Computed values

Q: What does RPBE//rev-vdW-DF2 give for HCOO adsorbed on the Ru(10-15) surface with 1.8 preadsorbed Cp ligands per nm² (slab area 1.69 × 10⁻¹⁴ cm² per cell) (remark: the same calculation in rev-vdW-DF2 missed its lab check on clean surfaces; the clean surface's cell may differ in width)?
A: The ΔΔE_ads vs. clean surface (positive = weaker binding) is -0.02 eV.

Q: What does rev-vdW-DF2 give for CH3CH2I adsorbed on Rh(111) precovered with 1.9 (MeCp) per nm² (1.57 nm² cell) (remark: this method missed its lab check on clean surfaces; the clean surface's cell may differ in width)?
A: The ΔΔE_ads vs. clean surface (positive = weaker binding) is 0.19 eV.